Zn$_3$BeO$_4$ in Pmn2$_1$, No. 31, zinc vacancy defect (Vac$_\text{Zn}$), position 2a, x/a = 0, y/b = 0.15, z/c = 0 by r2SCAN with HSE06 band edges -> number of unpaired electrons (q = +2) 2, number of unpaired electrons (q = -1) 1, number of unpaired electrons (q = -2) 0.00
cubic perovskite ScRh$_3$B(110) surface, outermost layer ScRhB, subsurface 2 Rh and, on the other side, outermost layer 2 Rh, subsurface ScRhB by r2SCAN meta-GGA -> average surface formation energy 2.29 J m-2, directionally averaged mean tensile surface stress f 1.3 N/m
BaAg5In in Pnma, neutral Ag vacancy, site 4c at 0.43 0.25 0.6, Ag-rich by r2SCAN meta-GGA -> unrelaxed defect formation energy 0.50 eV, change in total magnetization 0.0 μB
CaNi2Ge2 in I4/mmm, (101) surface, ending in Ca over Ni by r2SCAN meta-GGA -> E$_{vac}$ − E$_F$ 2.4 eV
BiBO$_3$ (bismuth orthoborate) in P2$_1$/c, No. 14, silicon atom occupying a boron lattice site (Si$_\text{B}$) by DD-RSH-CAM -> ε(0/+) − E$_v$ 3.98 eV, E$_c$ − ε(0/+) 1.40 eV, ε(-/0) − E$_v$ 4.70 eV, E$_c$ − ε(-/0) 0.68 eV
MoSi2-type FeAl$_2$(001) surface in I4/mmm, No. 139, outermost layer Al, subsurface Fe by r2SCAN meta-GGA -> E$_{vac}$ − E$_F$ 3.3 eV
cubic K$_2$Sn$_2$O$_3$(110) surface, outermost layer half a plane of K$_2$Sn$_2$, subsurface O, from the bulk band edges by HSE06 hybrid DFT -> CBM depth below vacuum 0.2 eV
NpSe3 in P21/m by r2SCAN+rVV10 -> E$_{exf}$ per unit area 18.6 meV Å⁻², energy per atom required to isolate a layer from the bulk 54 meV/atom, monolayer DOS at E$_F$ 0.11 per eV per atom, energy overlap between the valence and conduction bands of a single layer 0.09 eV